Simulation summary

[HSE] Ni₅Pt (No. 65): theoretical band gap = 0.00 eV
[r²SCAN] Ca₂NiN₂ (No. 139): electron mass (in the ab plane) = 5.7 m_e, electron mass (along c) = 2.2 m_e